Computed values

At the r2SCAN+SOC level, Sc3NiAu2 (P-3m1) shows a density of states within about 0.4 eV of the Fermi level of 0.670 states/eV per atom.

At the GGA-PBEsol level, Ni5Au4 (I4/mmm) (remark: doubtful) shows a density of states within about 0.4 eV of the Fermi level of 1.515 states/eV per atom.

At the r2SCAN+D3(BJ) level, a neutral Si-on-Ru antisite (12-fold site) in Zr4Ru7Si6 (Im-3m) (34-atom cell) shows a density of states within about 0.4 eV of the Fermi level of 0.464 states/eV per atom.

At the WC level, MgRuO4 (P21/c) shows a density of states within about 0.4 eV of the Fermi level of 0.658 states/eV per atom.

According to SOGGA, neutral V_Se in ordered ScSe0.5S0.5 (P63/mmc) (32-atom supercell) (remark: doubtful: the average over energy may be far from the value at the Fermi level itself, and can even change the other way) has a density of states within about 0.4 eV of the Fermi level of 0.445 states/eV per atom.

According to r2SCAN+SOC, Sr2Au4AlSn3 (P-4m2) has a density of states within about 0.4 eV of the Fermi level of 0.366 states/eV per atom.

According to HSE06 hybrid DFT, neutral V_Al (site 3 of 3) in Mg5Al9 (R-3m) (56-atom supercell) has a density of states within about 0.4 eV of the Fermi level of 0.360 states/eV per atom.

At the TASK level, Ba3YFe2O9 (P-3m1) shows a density of states within about 0.4 eV of the Fermi level of 0.220 states/eV per atom, a spin polarisation near the Fermi level of 52.06 % and a largest spin moment on one atom of 3.342 μB.